## non-crystalline InGaZnO4 formed by cooling at 3 kelvin per picosecond, H atom (neighbours Zn at 1.58 Å (which has 3 O), Ga at 1.99 Å (4 O); nearest O at 2.45 and 2.46 Å) at an O vacancy holding one H (charge -1; as H on metal; the missing O was bonded to 1 Ga and 3 Zn; nearest metals Zn at 2.0 Å, Ga at 2.0 Å, In at 2.1 Å, Zn at 2.8 Å and Ga at 2.9 Å)
HSE06 on r2SCAN geometries results
remark: such values missed their lab check, which had only other elements; a learned potential made the glass; metals trap two of the electrons, and in HSE06 such forms are almost never as stable as charge +1
quadrupole coupling C_Q of ²H: 0.057 MHz
field-gradient asymmetry η: 0.42